a search for surface states (r2SCAN) run on SrSiO3 (space group Pm-3m), face: (1 0 0) finished: computed reach of filled surface states into the gap = 1.24 eV